Calculated properties

| Formula | Symmetry | Case | Method | Remark | Result |
|---|---|---|---|---|---|
| tetragonal yttrium nickel oxide Y2NiO4 | I4/mmm | on the lattice of La2NiO4 | GAM | - | largest atomic spin magnetic moment 1.295 μ_B |
| Lu4Sc2IrO12 | P1 | - | vdW-DF-C09 | - | largest atomic spin magnetic moment 1.455 μ_B |
| orthorhombic strontium vanadium oxide SrV10O15 | Cmce | +3% uniaxial strain along [010], other dimensions held | r2SCAN | - | largest atomic spin magnetic moment 1.743 μ_B; E_strain 32.10 meV atom⁻¹ |
| rhombohedral magnesium nickel tin oxide MgNiSn2O6 | R3 | - | r2SCAN | - | largest atomic spin magnetic moment 1.693 μ_B |
| rhombohedral zinc manganese titanium oxide ZnMn2TiO6 | R3 | +0.75% biaxial strain in the (0001) plane | revPBE0 | - | largest atomic spin magnetic moment 4.341 μ_B |
| monoclinic gold nickel vanadium oxide Au2Ni2V2O11 | C2/m | - | PBE+U | - | largest atomic spin magnetic moment 1.300 μ_B |
| hexagonal intermetallic Re3Fe | P63/mmc | - | r2SCAN | doubtful | largest atomic spin magnetic moment 2.148 μ_B |
| trigonal vanadium tin platinum sulfide VSnPtS6 | P3m1 | - | rev-vdW-DF2 | - | largest atomic spin magnetic moment 1.191 μ_B |